{"compound": "Cs2Rb2Na8As3P", "space_group": "Fmm2", "method": "r2SCAN+D3(BJ)", "remark": "doubtful: it includes the strain energy of another functional's geometry", "CsRbNa4As2–CsRbNa4P2 mixing energy (Pmm2 endmembers as reference) [meV atom⁻¹]": 0.117}